rev-vdW-DF2 run on reaction Ni(CH2CHCH2)(Cp)* + H* → Ni(CH2CHCH2)* + CpH* on Si-terminated NiSi2(111) precovered with 5.2 H per nm², A = 1.15 nm² (remark: this method missed its lab check on clean surfaces' barriers; the barrier may be too high, as the path starts above the reactants' lowest state; the barrier may be too low, as DFT didn't follow the whole path; a lower path may have been missed; DFT didn't follow the whole path) finished: activation energy relative to the separately adsorbed reactants = 1.15 eV
DFT-r2SCAN run on Lu:HfO2 in the antipolar Pbca phase, 6.25 cation% Lu, with compensating V_O on 1.56% of O sites, -2% biaxial strain relative to the polar phase's (001) plane, lowest-energy orientation for this phase, one Hf30Lu2O63 SQS cell (remark: not checked against measurements) finished: shortest cell edge in the pseudocubic setting = 4.940 angstrom, intermediate pseudocubic lattice parameter = 5.149 angstrom, longest pseudocubic lattice parameter = 5.250 angstrom
r²SCAN+rVV10 on r²SCAN geometries run on Al_i in amorphous Ge2As3Se5, energetically preferred site of each cell, arithmetic mean over cells (remark: not checked against measurements; a learned potential made the glass; the guest binds to a flaw of the glass in some cells; a charge between them is left out, as it didn't stay on the guest; inside a band) finished: (+3/+1) level relative to the valence band maximum = -0.15 eV
TASK run on In replacing Hf near the interface of an amorphous HfO2 layer on amorphous InGaZn4O7, 1.1 Å from interface 2 in a-HfO2, coordinated by 6 O (remark: one site in one model; a metastable level in HSE06; not converged with the cell's size; the same calculation in HSE06 missed its lab check) finished: E_t − E_v (0/-1), a-InGaZn4O7 = 0.44 eV
harmonic transition-state theory on optB88-vdW//rev-vdW-DF2 run on reaction MoCp2* + H* → Mo(Cp)* + CpH* on Si-terminated Mo3Si(110) (remark: the same calculation in rev-vdW-DF2 missed its lab check on barriers; an adsorbate's ring lies on the surface, and has nearly left its metal; the saddle is only one stage's, and another may be higher; DFT didn't follow the whole path) finished: log10 of the forward rate constant in s⁻¹ at 200 °C, per site at unit coverages = 7.6, log10 of the forward rate constant in s⁻¹ at 300 °C, per site at unit coverages = 8.7, log10 of the forward rate constant in s⁻¹ at 400 °C, per site at unit coverages = 9.4
r²SCAN ΔSCF on r²SCAN+rVV10 geometries run on Ru(0001), with a quarter layer of O in hcp hollows (2×2), C atom (in C2H5; bonded to 3 H and C) of reacted ZnEt2 (split into C2H5Zn (on Ru) and C2H5 (on Ru)), coverage 0.57 per nm² (remark: its lab check passed, but had no case like this; other products may be lower) finished: binding energy of the C 1s photoemission line (zero at the Fermi level, calibrated using one measured line) = 284.37 eV
HSE06 ΔSCF run on HfO2/SiO2 dielectric stack on the (001) surface of Si0.75Ge0.25 constrained in plane to the Si lattice constant, O atom (bonded to 2 Si at 1.58 to 1.74 Å with an angle of 141°; 2.7 Å from the defect's centre; 2.5 Å into the amorphous SiO2 from the Si0.75Ge0.25/SiO2 interface at the channel's upper face) at a Si dangling bond (backed by one Ge, one O and one Si) with added O (charge -1; 0.3 Å into the amorphous SiO2 from the Si0.75Ge0.25/SiO2 interface at the channel's upper face) in a stack (remark: atoms' shifts narrowly missed their lab check; one small model of the interface; the alloy is an ordered stand-in) finished: ΔBE of O 1s (reference: mean line inside the a-SiO2 on top of the channel, defect absent) = -1.85 eV
r²SCAN-D4//ωB97X-D3(BJ) run on the gas-phase dissociative electron attachment e⁻ + MnCp(CO)2(CNMe) → MnCp(CO)2 + CNMe⁻ (as loosely held pieces), CNMe: methyl isocyanide (remark: not checked against measurements; the double hybrid and the other functionals disagree; a ground state's spin is unsure) finished: thermochemical threshold at 0 K = 2.44 eV